{"formula": "HfZrO4", "sg": "Pc", "case": "C on O's site next to Y on Zr's site, polar orthorhombic phase, Hf and Zr in alternate (001) planes, charge 0, spin 1/2, on the O site with 2 Hf and 1 Zr at a mean 2.11 Å, about C1 symmetry, nucleus: O with 1 C at 1.42 Å, 2 Hf at 2.10 to 2.88 Å and 1 Zr at 2.19 Å, 1.42 Å from the atom with the most spin", "xc": "r2SCAN on HSE06 geometries", "remark": "this charge is never the stable one", "¹⁷O C_Q [MHz]": -6.91, "net unpaired spin inside the atomic Voronoi polyhedron [electrons]": 0.133}
{"formula": "θ-Al2O3", "sg": "C2/m", "case": "Ga on Al's site next to a vacancy of O, charge +1, spin 1/2, on the Al site with 4 O at a mean 1.77 Å and the O site with 3 Al at a mean 1.83 Å, about Cs symmetry, nucleus: O with 3 Al at 1.76 to 1.83 Å, 3.34 Å from the atom with the most spin, mean of 2 alike", "xc": "r2SCAN on HSE06 geometries", "remark": "this charge is never the stable one", "¹⁷O C_Q [MHz]": 4.16, "net unpaired spin inside the atomic Voronoi polyhedron [electrons]": 0.021}
{"formula": "monoclinic HfO2", "sg": "P21/c", "case": "Al on Hf's site next to interstitial Li, charge +1, spin 1/2, about C1 symmetry, nucleus: O with 3 Hf at 2.05 to 2.12 Å, 4.93 Å from the atom with the most spin", "xc": "HSE06", "remark": "the sign means little, as η is near 1", "¹⁷O C_Q [MHz]": -0.69, "electric field gradient asymmetry parameter": 0.97}
{"formula": "MgO", "case": "complex formed by sodium on the magnesium site and nitrogen on the oxygen site, charge +3, spin 1/2, about C1 symmetry, nucleus: O with 6 Mg at 1.89 to 2.22 Å, 2.98 Å from the atom with the most spin", "xc": "r2SCAN on HSE06 geometries", "¹⁷O C_Q [MHz]": 0.41, "net unpaired spin inside the atomic Voronoi polyhedron [electrons]": 0.007}
{"formula": "monoclinic ZrO2", "case": "complex formed by the hydrogen interstitial and calcium on the zirconium site, charge 0, spin 1/2, about C1 symmetry, nucleus: O with 3 Zr at 2.11 to 2.17 Å and 1 O at 2.30 Å, 2.3 Å from the atom with the most spin", "xc": "r2SCAN on HSE06 geometries", "remark": "this charge is never the stable one", "¹⁷O C_Q [MHz]": -5.17, "net unpaired spin inside the atomic Voronoi polyhedron [electrons]": 0.329}